Compound, Space group, Case, Theory, Result
TaRuCoCu, F-43m, -, PBEsol, density of states N(E) averaged over approximately EF ± 0.2 eV 1.301 states/eV per atom; mean Fermi velocity ⟨vF⟩ 2.171 10⁵ m/s; modulus of rigidity (Hill average) 56.30 GPa; Hill-averaged Young's modulus 156.9 GPa; elastic constant C11 269.4 GPa; elastic constant C12 233.0 GPa
C5 Hf1 Si4, Cm, on the lattice of GeSi4C5, HISS+SOC, calculated E_gap 0.00 eV
TiLi2, P6/mmm, -, MACE-MPA-0 (machine-learned potential), lowest zone-center optical phonon frequency (negative if imaginary) 75.74 cm-1
Ga2Al4Sb3As3, Pmm2, -, PET-OMAD-S+D3(BJ) (machine-learned potential), lowest zone-center optical phonon frequency (negative if imaginary) 43.93 cm-1
AlBiO4, Cmmm, -, HSE06, calculated E_gap 1.39 eV
Rb1 Rh1 Se2, R-3m, -, PBEsol, lowest zone-center optical phonon frequency (negative if imaginary) 74.88 cm-1
Al2 As1 P1, P-4m2, -2% biaxial strain in the (110) plane, r2SCAN0, calculated E_gap 2.85 eV
In2Ga4AlSb7, Imm2, -, r2SCAN, cell volume per atom 30.7 Å^3/atom